[MACE-MPA-0 (machine-learned potential)] LiHTe (space group Pmc2₁, No. 26), (100) biaxial strain, ε = +0.75%: energy relative to the unstrained cell = 0.160 meV/atom, mean in-plane stress, positive in tension = 0.143 GPa
[DFT (LDA)] H2Ca2O3 (space group P-3m1), +1.6% uniaxial strain along [11-20] (remark: doubtful): hole mass (harmonic mean over directions) = 1.383 m_e
[PBEsol+DMFT] Fe₆Co₅Ni intermetallic (space group Immm, No. 71): largest lasting moment of a d shell in the paramagnet = 2.319 μB, largest instantaneous moment of a d shell = 2.619 μB
[DFT-HSE06] GeC (germanium carbide) (space group R3m, No. 160), with the lattice vectors of SiC: theoretical smallest direct gap = 4.725 eV
[r2SCAN+rVV10] Zr₄S₆SeTe (space group P3m1, No. 156): density of states within about 0.4 eV of the Fermi level = 0.230 states/eV per atom
[DFT (LDA)] titanium cobalt phosphide TiCoP (space group F-43m, No. 216): theoretical smallest direct gap = 2.255 eV
[DFT-PBEsol] PtNiGeSi (space group P4mm, No. 99): density of states within about 0.2 eV of the Fermi level = 0.248 states/eV per atom, mean Fermi velocity = 6.034 10⁵ m/s, shear modulus (Hill average) = 59.65 GPa, Young's modulus (Hill average) = 160.3 GPa, elastic constant C11 = 188.4 GPa, elastic constant C12 = 149.8 GPa
[DFT-r2SCAN] Ba₂In₅Al₃ intermetallic (space group P-4m2, No. 115), at 1.5 GPa: volume = 27 Å³/atom
[DFT-PBEsol] HfTiFe4 (space group P-3m1): volume = 13 Å³/atom
[OFR2] Hf4MoC2N3 (space group I4mm): density of states within about 0.2 eV of the Fermi level = 0.371 states/eV per atom
[MACE-MPA-0 (machine-learned potential)] Cu₅Zn₄In intermetallic (space group P4/mmm, No. 123), -1.6% axial strain in the [110] direction: volume = 14 Å³/atom
[DFT-r2SCAN] SrMg₅Bi₄ intermetallic (space group P-3m1, No. 164): theoretical band gap = 0.6 eV
[TPSSh] Zr₂Sn₂S₅Se₃ (space group P3m1, No. 156), at 2 GPa: theoretical band gap = 1.0 eV
[DFT-r2SCAN] LaNbVSi₂C (space group P4/mmm, No. 123), at 5 GPa: density of states within about 0.4 eV of the Fermi level = 0.521 states/eV per atom
[HSE06+D3] LaClAt2 (space group R3m): bulk modulus = 15 GPa
[DFT-r2SCAN] full-Heusler TiFe₂Ge (space group Fm-3m, No. 225): density = 8.162 g/cm³, mean distance to the nearest neighbour = 2.485 Å, lattice constant a = 5.738 Å, mean distance from the Ti site to its 8 nearest neighbours = 2.485 Å
[DFT-HSE06] Au₂MnGeSe₄ (space group I-42m, No. 121): net moment = 0.6 μB/atom
[DFT-PBEsol] Rh₈Cu intermetallic (space group I4/mmm, No. 139): energy of formation = 0.1 eV/atom
[DFT-PBEsol] PdPt4 (space group C2/m), at 12 GPa: volume = 14 Å³/atom
[r2SCAN+D3(BJ)] sodium titanium selenide NaTiSe₄ (space group P2₁/c, No. 14), (010) biaxial strain, ε = +1%: energy relative to the unstrained cell = 0.925 meV/atom, mean in-plane stress, positive in tension = 0.623 GPa
[MVS] pyrochlore calcium pyrotantalate, under uniaxial strain of +1% in the [110] direction, other dimensions fixed: hole mass (harmonic mean over directions) = 1.727 m_e
[DFT-r2SCAN] Ni₃Cu₇ intermetallic (space group C2/m, No. 12), (010) biaxial strain, ε = +1%: volume = 11 Å³/atom
[MS-B86bl] rutile vanadium dioxide (space group P4₂/mnm, No. 136), sheared by +1.12% between the [110] and [001] axes: net moment = 0.3 μB/atom
[vdW-DF3-opt2] CaSrZn₂Sn₂ intermetallic (space group P-3m1, No. 164) (remark: doubtful: it includes the strain energy of another functional's geometry): energy of formation = -0.6 eV/atom